Computed values

We ran r²SCAN on LaLuB2O6 in P-1 and found that its ρ is 6.22 g/cm^3, its signed distance to the hull of all other phases (positive above) is 33 meV per atom and its cohesive energy of the solid is 7.07 eV per atom.
When Y3Sc7O14 in #1 is calculated with r²SCAN, the ρ is 4.79 g/cm^3, the signed distance to the hull of all other phases (positive above) is 28 meV per atom, the cohesive energy of the solid is 7.08 eV per atom and the Fermi-level density of states is 0.11 per eV per atom.
When Sc4NiAu3Pb4 in #186 is calculated with r²SCAN, the ρ is 10.49 g/cm^3, the signed distance to the hull of all other phases (positive above) is 93 meV per atom, the cohesive energy of the solid is 4.06 eV per atom and the Fermi-level density of states is 0.32 per eV per atom.
We ran r2SCAN+U on TaVO4 in I41md and found that its ρ is 7.38 g/cm^3 and its signed distance to the hull of all other phases (positive above) is -46 meV per atom.